formula  symmetry  method  result
NiSi4  P-3m1  DFT (r2SCAN)  highest Γ-point phonon frequency without LO–TO splitting 489 1/cm; lowest optical phonon frequency 84 1/cm; phonon ω_rms 319 1/cm
WTeO6  P21/c  hybrid DFT (HSE06)  atomic volume 12.5 Å3/atom
CeNCl  P4/nmm  r²SCAN+rVV10  ΔH_f -2.22 eV/atom
ZrBrCl  P-6m2  hybrid DFT (HSE06)  computed min. direct gap 1.93 eV
Tl2BaMo2O8  R-3m  r²SCAN, averaged at 300 K  avg. m_h* 1.27 m0
CaNbO3(OH)  P21  DFT (r2SCAN)  ε_inf 4.14; frequency of the softest optical mode at the Brillouin-zone center 124 1/cm; maximum phonon frequency ω_max at Γ (with NAC) 3476 1/cm; average frequency of the IR-active modes 218 1/cm
BiTaS2  P63/mmc  r²SCAN+rVV10, from the optical spectrum  ω_p,intra 5.29 eV
Rb2GeAs2  Ibam  DFT (PBE)  magnetization M 0.00 μB/atom